{"formula": "KSrCO3F", "sg": "P-6m2", "case": "-3% biaxial strain in the (0001) plane", "xc": "SevenNet-0 (machine-learned potential)", "strain energy [meV atom⁻¹]": 10.63, "average in-plane stress (tensile positive) [GPa]": -3.680}
{"formula": "Ga5InSb6", "sg": "#146", "case": "biaxially strained by -1% in the (0001) plane", "xc": "PBEsol", "strain energy [meV atom⁻¹]": 2.165, "average in-plane stress (tensile positive) [GPa]": -1.196}
{"formula": "TiNbRu3Ga", "sg": "Amm2", "case": "-3% uniaxial strain along [001]", "xc": "PET-OMat-S (machine-learned potential)", "strain energy [meV atom⁻¹]": 10.11, "σ (uniaxial, tension positive) [GPa]": -7.144}
{"formula": "AsB5N3P", "sg": "#44", "case": "ε_biax = +4.5% in the (100) plane, all other strains zero", "xc": "PET-OMAD-S (machine-learned potential)", "strain energy [meV atom⁻¹]": 57.47, "average in-plane stress (tensile positive) [GPa]": 22.63}
{"formula": "rock-salt strontium oxide", "sg": "#225", "case": "-1.6% axial strain in the [111] direction", "xc": "rigid-ion Morse (force field)", "strain energy [meV atom⁻¹]": 1.008, "σ (uniaxial, tension positive) [GPa]": -1.160}
{"formula": "CuGaTe4Zn2", "sg": "#121", "case": "ε_biax = +1.6% in the (100) plane, all other strains zero", "xc": "PBEsol", "strain energy [meV atom⁻¹]": 4.908, "average in-plane stress (tensile positive) [GPa]": 1.736}
{"formula": "BeO", "sg": "P42/mnm", "case": "+2% uniaxial strain along [110], other dimensions held", "xc": "MS0", "strain energy [meV atom⁻¹]": 3.238, "σ (uniaxial, tension positive) [GPa]": 7.843}
{"formula": "SiP", "sg": "R-3m", "case": "-1% biaxial strain in the (0001) plane", "xc": "r2SCAN+D3(BJ)", "strain energy [meV atom⁻¹]": 2.838, "average in-plane stress (tensile positive) [GPa]": -2.251}
{"formula": "GaAl4AsSb4", "sg": "R3m", "case": "+3% biaxial strain in the (0001) plane, other dimensions held", "xc": "PBEsol", "strain energy [meV atom⁻¹]": 19.29, "average in-plane stress (tensile positive) [GPa]": 3.467}
{"formula": "PPt5Ti", "sg": "#123", "case": "[110]–[001] shear strain: +0.75%", "xc": "MACE-MPA-0 (machine-learned potential)", "strain energy [meV atom⁻¹]": 0.136, "σ_shear [GPa]": 0.373}
{"formula": "Ge2LaPdSi", "sg": "#107", "case": "biaxially strained by -2% in the (100) plane", "xc": "HSE06", "remark": "doubtful", "strain energy [meV atom⁻¹]": 9.592}
{"formula": "Al2As2InN", "sg": "#156", "case": "ε_biax = -1.5% in the (0001) plane, all other strains zero", "xc": "rMS-RPBEl", "strain energy [meV atom⁻¹]": 6.091, "average in-plane stress (tensile positive) [GPa]": -3.061}
{"formula": "ordered SnS0.25Te0.75", "sg": "#166", "case": "-1% axial strain in the [11-20] direction", "xc": "PBEsol", "strain energy [meV atom⁻¹]": 0.492, "σ (uniaxial, tension positive) [GPa]": -0.532}
{"formula": "cubic boron arsenide", "case": "+3% [001] uniaxial strain, lateral dimensions fixed", "xc": "PBEsol", "strain energy [meV atom⁻¹]": 10.25, "σ (uniaxial, tension positive) [GPa]": 8.002}
{"formula": "Cu2HgSeSiTe3", "sg": "#8", "case": "-3.6% axial strain in the [100] direction", "xc": "AM05", "strain energy [meV atom⁻¹]": 6.635, "σ (uniaxial, tension positive) [GPa]": -2.187}
{"formula": "zinc silicon nitride (ZnSiN2)", "sg": "#156", "case": "+1.5% [11-20] uniaxial strain, lateral dimensions fixed", "xc": "PBEsol", "strain energy [meV atom⁻¹]": 1.948, "σ (uniaxial, tension positive) [GPa]": 4.614}
{"formula": "Cu2MgS4Si", "sg": "#121", "case": "biaxially strained by +0.75% in the (001) plane", "xc": "mBEEF", "strain energy [meV atom⁻¹]": 0.476, "average in-plane stress (tensile positive) [GPa]": 0.958}
{"formula": "ordered PbSe0.2Te0.8", "sg": "#12", "case": "biaxially strained by +1% in the (010) plane", "xc": "LDA", "strain energy [meV atom⁻¹]": 1.921, "average in-plane stress (tensile positive) [GPa]": 0.951}
{"formula": "W2SnS3Se3", "sg": "Cm", "case": "-0.8% biaxial strain in the (001) plane", "xc": "rVV10", "strain energy [meV atom⁻¹]": 0.993, "average in-plane stress (tensile positive) [GPa]": -0.924}
{"formula": "Ba2FO3Sc", "sg": "#129", "case": "-1.6% axial strain in the [001] direction", "xc": "PBEsol", "strain energy [meV atom⁻¹]": 1.423, "σ (uniaxial, tension positive) [GPa]": -1.778}
{"formula": "MgSb2Sr2", "sg": "#36", "case": "-0.8% axial strain in the [001] direction", "xc": "AM05", "strain energy [meV atom⁻¹]": 0.170, "σ (uniaxial, tension positive) [GPa]": -0.177}
{"formula": "BeHgS2", "sg": "#115", "case": "-2.25% axial strain in the [001] direction", "xc": "vdW-DF3-opt2", "strain energy [meV atom⁻¹]": 2.021, "σ (uniaxial, tension positive) [GPa]": -1.409}
{"formula": "AlCdGaSSe3", "sg": "#1", "case": "biaxially strained by -1% in the (001) plane", "xc": "PBEsol", "strain energy [meV atom⁻¹]": 0.652, "average in-plane stress (tensile positive) [GPa]": -0.434}
{"formula": "AsCl4FFr2O", "sg": "#107", "case": "-2.4% axial strain in the [001] direction", "xc": "PBEsol", "strain energy [meV atom⁻¹]": 0.889, "σ (uniaxial, tension positive) [GPa]": -0.430}
{"formula": "21R-silicon carbide", "sg": "#160", "case": "+3.6% axial strain in the [1-100] direction", "xc": "r²SCAN", "strain energy [meV atom⁻¹]": 19.89, "σ (uniaxial, tension positive) [GPa]": 16.92}
{"formula": "Al2As4Ca3", "sg": "#15", "case": "biaxially strained by +2.4% in the (010) plane", "xc": "PET-MAD-S 1.6 (machine-learned potential)", "strain energy [meV atom⁻¹]": 8.313, "average in-plane stress (tensile positive) [GPa]": 2.088}
{"formula": "zirconia (ZrO2)", "sg": "#137", "case": "+2% [001] uniaxial strain, lateral dimensions fixed", "xc": "LDA", "strain energy [meV atom⁻¹]": 3.977, "σ (uniaxial, tension positive) [GPa]": 6.469}
{"formula": "B2GeMgN4", "sg": "#121", "case": "+1.2% axial strain in the [100] direction", "xc": "PBEsol", "strain energy [meV atom⁻¹]": 0.922, "σ (uniaxial, tension positive) [GPa]": 2.949}
{"formula": "CdHg3O4", "sg": "Pm", "case": "-1% biaxial strain in the (010) plane", "xc": "r2SCAN+D3(BJ)", "strain energy [meV atom⁻¹]": 1.654, "average in-plane stress (tensile positive) [GPa]": -1.793}
{"formula": "Al3AsSb2", "sg": "#119", "case": "-1.5% axial strain in the [001] direction", "xc": "r²SCAN", "strain energy [meV atom⁻¹]": 1.223, "σ (uniaxial, tension positive) [GPa]": -0.943}
{"formula": "AlIrLi2O4", "sg": "#10", "case": "biaxially strained by -1% in the (100) plane", "xc": "vdW-DF-cx", "strain energy [meV atom⁻¹]": 2.211, "average in-plane stress (tensile positive) [GPa]": -4.023}
{"formula": "gallium oxide (Ga2O3)", "sg": "#160", "case": "ε_biax = -1.5% in the (0001) plane, all other strains zero", "xc": "optB88-vdW", "strain energy [meV atom⁻¹]": 7.372, "average in-plane stress (tensile positive) [GPa]": -7.512}